Calculated properties

* O interstitial in low-density amorphous InGaZnO₄ (5.53 g/cm³), at a site where it rests at charge 0 as a peroxide ion, with O bonded to Zn at 1.98 Å, In at 2.17 Å, and O bonded to Ga at 1.99 Å, Zn at 2.05 Å, In at 2.57 Å: DD-PBE0 (remark: a learned potential made the glass; not checked against measurements, and a related check on crystals missed; a single hole may be bound too weakly; one site in one model) effective correlation energy U_eff -1.22 eV
* interstitial O in amorphous In-Zn oxide (In:Zn = 1:3), at a site where it rests at charge 0 as a peroxide ion, with O bonded to Zn at 1.99 Å, In at 2.20 Å, In at 2.52 Å, and O bonded to Zn at 1.95 Å, In at 2.14 Å: DD-PBE0 (remark: a learned potential made the glass; not checked against measurements, and a related check on crystals missed; a single hole may be bound too weakly; one site in one model) effective correlation energy U_eff -0.52 eV